Calculated properties

| compound | case | theory | remark | result |
|---|---|---|---|---|
| Al substituting for Mo at the coincidence interface of tetragonal MoSi2(110) with Ti-terminated TiN(111) | most stable site, solute coverage 1 atom per 0.71 nm², 4:9 coincidence cell, 0.1° rotation, TiN strained 0.9% and 0.6% | r2SCAN | an idealized interface, with no sites tried inside the TiN | nearest Si neighbor distance of the Al solute 2.43 angstrom; nearest Ti neighbor distance of the Al solute 2.63 angstrom; nearest Mo neighbor distance of the Al solute 2.93 angstrom; Al solute charge from Bader analysis 1.27 e; magnetic moment of the Al solute (Hirshfeld) 0.00 Bohr magnetons; Voronoi cell volume of the Al solute 14.4 Å^3 |
| Al substituting for Ti at the coincidence interface of C54 TiSi2(001) with Ru(0001) | most stable site, one solute atom per 0.79 nm², matched at 1:3 surface cells, rotated by 29.9°, Ru strained by 2% and 1.4%, with a the shortest axis and c the longest | r2SCAN | an idealized interface, with no sites tried inside the Ru | nearest Si neighbor distance of the Al solute 2.52 angstrom; nearest Ru neighbor distance of the Al solute 2.60 angstrom; nearest Ti neighbor distance of the Al solute 3.03 angstrom; Al solute charge from Bader analysis 1.96 e; Voronoi cell volume of the Al solute 14.2 Å^3 |
| WSi2 (C11b), (103)[010] symmetric tilt GB, Al on Si site | lowest-energy site, one solute atom per 1.00 nm² | r2SCAN | - | nearest Si neighbor distance of the Al solute 2.59 angstrom; nearest W neighbor distance of the Al solute 2.67 angstrom; Al solute charge from Bader analysis 2.05 e; Voronoi cell volume of the Al solute 13.9 Å^3 |
| Al replacing Si at the (011) twin boundary in C54-phase TiSi2 | most stable site, one solute atom per 1.13 nm², with a the shortest axis and c the longest | r2SCAN | - | nearest Si neighbor distance of the Al solute 2.51 angstrom; nearest Ti neighbor distance of the Al solute 2.63 angstrom; Al solute charge from Bader analysis 1.07 e; Voronoi cell volume of the Al solute 14.4 Å^3 |